Computed values

Within RPBE on rescaled PBEsol geometries, the step along [0001] on the (10-10) surface of Co (P63/mmc) (unreconstructed, one layer high) (remark: not checked against measurements; not resolved from the numerical error) is found to have a step-step interaction coefficient A (energy per unit length A/w², terrace width w) of 22 meV Å.
Within GGA-PBEsol, the step running along the [1-12] direction on the (110) facet of Rh (Fm-3m) (unreconstructed, one layer high) (remark: not checked against measurements; not converged with the slab's thickness or the k-mesh; not resolved from the numerical error) is found to have a step-step interaction coefficient A (energy per unit length A/w², terrace width w) of 162 meV Å.